DFT results

Q: What does r²SCAN give for BeLiSb (P6₃mc)?
A: The square root of the per-axis mean-square displacement (MSD) of Li at 298 K is 0.143 Å, the square root of the per-axis mean-square displacement (MSD) of Be at 298 K is 0.097 Å and the square root of the per-axis mean-square displacement (MSD) of Sb at 298 K is 0.078 Å.

Q: What does r²SCAN give for B₇FMg₃O₁₃ boracite (remark: signs depend on the cell's orientation)?
A: The piezoelectric coefficient e15 is -0.09 C/m², the piezoelectric coefficient e22 is 0.20 C/m², the piezoelectric coefficient e31 is 0.06 C/m² and the piezoelectric coefficient e33 is 0.52 C/m².